PBEsol on HSE06 geometries gives a complex of Zn at the In position and Zn at the In position (Zn_In–Zn_In) in c-In2O3 (charge -1, spin 1/2, on the In site with 6 O at a mean 2.18 Å and the In site with 6 O at a mean 2.19 Å, about C1 symmetry, nucleus: In with 6 O at 2.14 to 2.21 Å, 3.97 Å from the atom with the most spin) (remark: this charge is never the stable one; the isotropic part lacks core polarization) an isotropic ¹¹⁵In hyperfine coupling a of -38.6 MHz and an axial ¹¹⁵In hyperfine coupling b (A∥ = a + 2b) of 1.19 MHz.

r2SCAN on HSE06 geometries gives Na at the In position (Na_In) in ZB InP (charge -1, spin 1/2, about C3v symmetry, nucleus: In with 4 P at 2.55 to 2.56 Å, 4.52 Å from the atom with the most spin, mean of 3 alike) (remark: the isotropic part lacks core polarization; in a test radical the isotropic part was over 25% off the all-electron value) an isotropic ¹¹⁵In hyperfine coupling a of -16.8 MHz and an axial ¹¹⁵In hyperfine coupling b (A∥ = a + 2b) of -0.64 MHz.